DFT results

Q: What does GGA-PBEsol give for zinc-blende ZnTe (+0.8% biaxial strain in the (001) plane)?
A: The energy relative to the unstrained structure is 0.639 meV atom⁻¹ and the mean in-plane stress (negative in compression) is 0.519 GPa.

Task: estimate the GGA-PBEsol result for Sc4YInN6 [C2/m].
Answer: mean atomic volume 12.0 A^3/atom

Task: estimate the SCAN result for In3Ga [Cmmm] (remark: doubtful).
Answer: Fermi-surface average of vF 12.07 10⁵ m/s

Task: estimate the HSE06@PBE result for Ga2LuAlO6 [R3].
Answer: calculated lowest direct band-gap energy E_dir 5.142 eV

Task: estimate the PET-MAD-S 1.6 (machine-learned potential) result for IrRh [Pmmm] (-1.5% uniaxial strain along [001], other dimensions held).
Answer: energy relative to the unstrained structure 5.384 meV atom⁻¹ and uniaxial stress (+ tensile, − compressive) -8.383 GPa

Q: What does PBE+D3(BJ) give for BiSbS3 [R3m]?
A: The mean atomic volume is 24.6 A^3/atom.

Q: What does GGA-PBEsol give for Te2Se7 [P1] (at 1 GPa)?
A: The longest Se–neighbour distance in the first coordination sphere is 2.659 Å and the relative volume change is -3.240 %.

Q: What does GGA-PBE give for TiPtSi2 [Pmn21] (-3% biaxial strain in the (100) plane)?
A: The calculated band-gap energy is 0.00 eV.

Q: What does GGA-PBEsol give for Co3NiSiPb [P3m1]?
A: The density of states within about 0.2 eV of the Fermi energy is 1.198 states/eV per atom, the spin polarization P close to the Fermi level is -45.03 % and the maximum spin magnetic moment on a single atom is 0.882 Bohr magnetons.

Task: estimate the DFT-LDA result for Sr2TiMnO6 [P4/mmm] (+2% uniaxial strain along [100], other dimensions held) (remark: not the ground state).
Answer: mean NN distance 2.045 Å, min. Ti–1NN distance 1.908 Å and longest Ti–neighbour distance in the first coordination sphere 1.946 Å

Q: What does PW91 give for LuNi2B2C [I4/mmm]?
A: The density of states within about 0.2 eV of the Fermi energy is 0.505 states/eV per atom.

Q: What does r²SCAN give for SnGeSi [P3m1] (+1.2% uniaxial strain along [0001])?
A: The length of lattice vector a is 4.163 Å, the unit cell dimension c is 10.37 Å, the volumetric mass density is 4.683 g/cc, the mean NN distance is 2.536 Å, the min. Ge–1NN distance is 2.475 Å and the longest Ge–neighbour distance in the first coordination sphere is 2.596 Å.